Simulation summary

The reaction RuCpEt(CO)2 → Ru(C5H5)(CO)2* + Et* (RuCpEt(CO)2 = dicarbonyl(cyclopentadienyl)(ethyl)ruthenium) on hydroxylated m-ZrO2(-111) with 4.5 bridging OH/nm² (lateral cell area 1.33 nm², under 10 Pa of gas) was studied in transition-state theory on rev-vdW-DF2//r2SCAN+rVV10 (remark: this method missed its lab check on sticking probabilities; a higher saddle may lie on the way; a lower path may exist; the saddle covers only part of the step; with estimated vibrations), where its log10(k/s⁻¹) from the adsorbed state at 250 °C equals -5.0.

interstitial O at the coincidence interface of Al3Sc(111) with two sheets of graphene (one solute atom in 0.87 nm², cells matched 3:16 at the surfaces, in-plane twist 30°, graphene strains 1.8% and 1.8%) was studied in RPBE+D4 (remark: the same calculation in r2SCAN missed its lab check; an idealized interface, with no sites tried inside the graphene), where its segregation-induced change in the ideal work of separation per solute atom left on the graphene side (Rice-Wang, negative = embrittling) equals 5.39 eV.

Within RPBE, the asymmetric 43.1° grain boundary (3 -15 5)/(13 -9 3) (Σ37) in fluorite NiSi2 (remark: not checked against measurements) is found to have a grain boundary energy per unit area of 0.85 J m-2.

Si(111), with one H on each top Si atom, after adsorbing 1.7 HCl per nm² (1.15 nm² cell) was studied in r2SCAN+rVV10 (remark: a rebuilt layer, which a real surface needn't reach; from a provisional projection), where its mean ICOHP for Cl-Si pairs where the added Cl binds to 1 Si equals -6.79 eV and its average covalent bond order ICOBI between Cl and Si for newly added Cl bonded to 1 Si equals 0.86.

the gas-phase reaction SiCl3(CH2CH2CH3) + Si(OH)(CH3)(OSiH3)2 → Si(CH3)(OSiH3)2(OSiCl2(CH2CH2CH3)) + HCl (second reactant: a molecular model of a silanol beside a methyl; surface modeled: a low-k organosilicate) was studied in ωB97X-D3(BJ), where its length of the newly formed Si–O bond in the first product equals 1.62 angstrom, its Mayer bond order between the newly bonded Si and O atoms in the first product equals 1.22, its Hirshfeld partial charge on Si at the reaction center of the first product equals 0.44 e, its length of the new hydrogen–chlorine bond in the second reaction product equals 1.28 angstrom and its Mayer bond order between the newly bonded H and Cl atoms in the second product equals 0.99.

Within RPBE//rev-vdW-DF2, CH3OH* → CH3* + OH* on Mo(110) precovered with 6.2 Br atoms/nm² (lateral cell area: 1.12 nm²) (remark: not checked against measurements) is found to have a ΔEr (each adsorbed species calculated separately) of -1.08 eV.

Within r2SCAN ΔSCF on r2SCAN+rVV10 geometries, a surface O atom (bonded to Si, and to Hf of the adsorbate; 0.3 Å below the adsorbate-free surface's top heavy atom) beside the adsorbed product of the step O-Hf(C5H5)(NMe2)2* → O-Hf(C5H5)(NMeCH2)* + HNMe2 (earlier: HfCp(NMe2)3 binds at O-H and loses NMe2 as HNMe2) on hydroxylated α-cristobalite SiO2(101) (single silanols, 4.9 OH/nm²) (at a coverage of 0.61/nm²) (remark: its lab check passed, but had no case like this; the product may have lower forms) is found to have an O 1s core-electron binding energy (CEBE) from the adsorbate-free substrate's vacuum level on a scale anchored to one measured line of 536.49 eV, an O 1s binding energy shift relative to the substrate peak of -1.48 eV, an O 1s initial-state shift vs. the substrate line of -0.83 eV and a final-state term of ΔEB(O 1s) relative to the substrate peak of -0.65 eV.

The (132) surface plane of cubic Rh (Fm-3m, No. 225) (miscut from (111), without reconstruction) was studied in LDA on rescaled PBEsol geometries (remark: not checked against measurements), where its workfunction equals 5.08 eV. As measured, Rh (Fm-3m) has a work function of 4.98 eV (thermionic).

Within HSE06 on r2SCAN geometries, the nearest metal to an H on metal at an O vacancy holding two H (charge 0) in low-density amorphous InGaZnO4 (4.75 g/cm³) (remark: such values missed their lab check; a learned potential made the glass) is found to have a mean absolute ⁶⁷Zn quadrupolar coupling constant C_Q over 5 sites where that atom is Zn of 20.3 MHz, a minimum magnitude of the ⁶⁷Zn quadrupolar coupling constant C_Q over 5 sites where that atom is Zn of 8.8 MHz, a ⁶⁷Zn C_Q magnitude (max of 5 Zn sites) of 31.3 MHz, a site-to-site variation in the absolute ⁶⁷Zn quadrupole coupling constant C_Q (1σ, 5 zinc sites) of 9.0 MHz, a mean abs(C_Q) of ⁷¹Ga for 6 sites with Ga as that atom of 24.0 MHz and a lower end of the range of unsigned ⁷¹Ga quadrupole couplings C_Q at 6 such gallium sites of 10.6 MHz.

Au incorporated on the Si sublattice (AuSi) in beta-Si3N4 (charge +1, spin 1, about C1 symmetry, nucleus: Si with 4 N at 1.69 to 1.77 Å, 3.3 Å from the atom with the most spin) was studied in HSE06 hybrid DFT (remark: the isotropic part lacks core polarization), where its isotropic hyperfine interaction with the ²⁹Si nucleus equals 11.3 MHz and its axial component b of the ²⁹Si hyperfine tensor (A∥ = a + 2b) equals -0.81 MHz.

Within transition-state theory on optB88-vdW//r2SCAN+rVV10, (tert-butyl)phosphine adsorbed on amorphous Si2N2O (1.7 NH2/nm², 3.4 OH/nm², 3.4 NH/nm²) (slab cell with a surface area of 1.18 nm²) (remark: not checked against measurements; one patch of a glass that a learned potential made; the slab has a lower form) is found to have an Arrhenius parameter Ea of molecular desorption at 250 °C of 0.53 eV, a common logarithm of k_des in s⁻¹ for the molecularly adsorbed species leaving intact at 150 °C of 9.8, a common logarithm of k_des in s⁻¹ for the molecularly adsorbed species leaving intact at 250 °C of 11.0, a common logarithm of k_des in s⁻¹ for the molecularly adsorbed species leaving intact at 350 °C of 11.8 and a common logarithm of k_des in s⁻¹ for the molecularly adsorbed species leaving intact at 450 °C of 12.4.

the gas-phase addition pathway from MoO2Br2 + HCl to MoO(OH)Br2Cl was studied in ωB97X-D3(BJ), where its Hirshfeld atomic charge q(Mo) in the product equals 0.82 e.

HF2⁻ attack on a SiF3-OSiH3 cluster representing SiO2 with Si–O bond rupture in aqueous medium (plus 3 explicit H2O, etchant conc. 1 M, proceeding associatively) was studied in ωB97M-V/SMD//B3LYP-D4 (remark: this method missed its lab check; the change with temperature is unreliable; rough, as its top isn't a saddle), where its Gibbs free energy barrier at 80 °C (largest rise from the reactants or any preceding minimum) equals 34.5 kJ/mol and its log10 of the per-bond transition state theory rate in s⁻¹ at 80 °C in 1 M etchant equals 7.8.

Within ωB97X-D3(BJ), the gas-phase reaction HfCpCl3 + cyclo[NHSiH2NHSiH2] → Hf(cyclo[NSiH2NHSiH2])CpCl2 + HCl (second reactant: a molecular model of a silazane ring of two Si; surface modeled: silicon nitride) is found to have a length of the newly formed Hf–N bond in the first product of 2.00 angstrom, a Mayer bond order between the newly bonded Hf and N atoms in the first product of 1.07, a first product's Hirshfeld charge on hafnium of 0.61 e, a length of the new hydrogen–chlorine bond in the second reaction product of 1.28 angstrom and a Mayer bond order between the newly bonded H and Cl atoms in the second product of 0.99.

The removal of one surface atom as TiBr(g) on initially unpassivated TiN(100) with bromine adsorbed to an areal density of 2.8 atoms/nm² (A = 0.71 nm² per surface cell) was studied in rev-vdW-DF2//r2SCAN+rVV10 (remark: not checked against measurements; an upper bound), where its removal energy at the easiest site found, with any ligands taken from the surface equals 8.09 eV.

An O atom (bonded to 1 Ga and 2 Zn; 3.25 Å from the defect) at an O vacancy holding one H (charge -1; as H on metal; the missing O was bonded to 1 Ga and 2 Zn; nearest metals Ga at 1.9 Å, Zn at 2.0 Å, Zn at 2.5 Å, Zn at 3.5 Å and Zn at 3.6 Å) in amorphous In-Ga-Zn oxide (In:Ga:Zn = 1:1:4) was studied in r2SCAN meta-GGA (remark: not checked against measurements; a learned potential made the glass; metals trap two of the electrons, and in HSE06 such forms are almost never as stable as charge +1; includes a lasting rearrangement of the glass; without the cell's charged background, about 0.2 eV higher per unit of positive charge; with the core hole its sign may differ), where its initial-state O 1s binding energy relative to the average for oxygen in the defect-free film equals -0.36 eV and its initial-state O 1s core-level binding energy shift relative to the same atom in the defect-free structure equals -0.02 eV.